## AgNaF$_2$ (R$\bar{3}$m, #166)
PBEsol results
calculated bandgap energy: 1.28 eV

## Ga2In3P5 (Imm2)
HSE06@PBE results
calculated bandgap energy: 1.72 eV

## YPt$_2$Ga$_2$ (I4/mmm, #139), biaxial ε$_∥$ = -1.5%, (110) plane
RPBE results
calculated bandgap energy: 0.00 eV

## Cs2CdSe2O6 (R-3m)
HSE06@PBE results
calculated bandgap energy: 5.56 eV